Computed values

Calculations on CeAu₂Cd (No. 225) with r2SCAN+SOC yield a net magnetic moment μ of 0.26 μB per atom.
Calculations on LiZn₂GaAl (No. 119) with PBEsol (remark: without LO-TO splitting) yield a top zone-centre optical mode of 276 cm-1.
With PBEsol+D3(BJ), we obtain for SnBr2I2 (C2/c) a theoretical Eg (direct) of 1.763 eV.
With HSEsol, we obtain for WCu₂ (No. 139) a theoretical energy band gap of 0.00 eV.
Calculations on InSeS (No. 14) with ωB97X yield a theoretical energy band gap of 6.39 eV.
Calculations on EuY₂O₄I (No. 123) (on the lattice of EuSb2O4I) with HSE06 yield a largest local magnetic moment (spin contribution) of 5.988 μB.
With evGW0@r2SCAN, we obtain for In2S3 (R-3c) a theoretical Eg (direct) of 1.716 eV. In the lab, In2S3 (β, I41/amd) shows a smallest direct gap of 2.03 eV (300 K, optical).
Calculations on BaGeS₂ (No. 6) with PBEsol (remark: doubtful) yield an ε∞ (isotropic average) of 8.688, an average κL at 300 K of 2.289 W m⁻¹ K⁻¹, an average lattice thermal conductivity of the isotopically pure crystal at 300 K of 2.313 W m⁻¹ K⁻¹ and a zero-frequency electronic refractive index (directional average) of 2.947.